Within r2SCAN+rVV10, N2 adsorbed on Si(100)-(2×1), with one Cl on each dimer atom (coverage 0.85 per nm², intact) is found to have a smallest interatomic distance between non-bonded adsorbate N and surface Cl atoms of 3.50 angstrom and a largest-magnitude change in N-N bond length on adsorption (signed) of 0.001 angstrom.